compound & system & theory & remark & result \\
\hline
dissociation step HCp(ad) → Cp(ad) + H(ad) on the Al/Ni termination of NiAl(110) & - & harmonic transition-state theory on RPBE//rev-vdW-DF2 & the reactant is unbound in this method, so this means little & log10 of the forward rate constant in s⁻¹ at 200 °C 10.9; log10 of the forward rate constant in s⁻¹ at 300 °C 11.6; log10 of the forward rate constant in s⁻¹ at 400 °C 12.1 \\
gaseous Me2O & name: dimethyl ether & ωB97M-V//ωB97X-D3(BJ) & - & vertical ionization energy 10.03 eV; adiabatic ionization energy (AIE) 9.73 eV \\
amorphous oxide with a metal composition of In:Ga:Zn = 3:2:1 & In atom (bonded to 5 O; 3.52 Å from the defect) at an O vacancy holding one H (charge +1; as H on metal; the missing O was bonded to 2 In and 2 Ga; nearest metals Ga at 2.1 Å, In at 2.2 Å, In at 2.2 Å, Ga at 2.4 Å and In at 3.5 Å) & r2SCAN meta-GGA & not checked against measurements; a learned potential made the glass; without the cell's charged background, about 0.2 eV higher per unit of positive charge; with the core hole its sign may differ & initial-state In 1s core-level binding energy shift relative to the In average in the defect-free film 0.38 eV; initial-state chemical shift of the In 1s XPS binding energy from the same atom's defect-free value 0.08 eV \\
the aqueous equilibrium [WO2F(OH)2(H2O)]⁻ ⇌ [WO3F(OH)]²⁻ + H2O + H⁺ & - & ωB97M-V/SMD//B3LYP-D4 with 12 explicit outer waters plus a DLPNO-CCSD(T) correction found without them & the same calculation in ωB97M-V/SMD missed its lab check; the method's mean absolute error on like measurements is 1.9 log units & dissociation constant (pKa, 25 °C) 9.4 \\